Simulation summary

Sn2Nb (P6222), (11-21) surface | RPBE | nitrogen adsorption energy calculated with the RPBE functional: -0.95 eV
Al8Mn4Nd (I4/mmm), (100) surface | RPBE | nitrogen adsorption energy calculated with the RPBE functional: -1.04 eV
YIrCd2 (Cmcm) | RPBE (remark: +0.59 eV on another face) | nitrogen adsorption energy calculated with the RPBE functional: 0.01 eV
Al16Fe3Y4 (P4/mmm), (001) surface | RPBE | nitrogen adsorption energy calculated with the RPBE functional: -1.14 eV
Hf4MnZn3 (P4/mmm), (001) surface | RPBE | nitrogen adsorption energy calculated with the RPBE functional: -2.93 eV
Fe2NdSi2 (I4/mmm), (001) surface, slab: large | RPBE (remark: relaxed again to a c axis 6% shorter than its try's) | nitrogen adsorption energy calculated with the RPBE functional: -0.26 eV
AlAg2Sr2 (Fdd2) | RPBE | nitrogen adsorption energy calculated with the RPBE functional: -0.83 eV
Ti6GaC4 (Cmcm) | RPBE | nitrogen adsorption energy calculated with the RPBE functional: -1.88 eV